cubic Rb2Se ((001)-plane biaxial strain: -0.75%) was studied in LDA, where its conduction-band effective mass equals 0.30 m_e.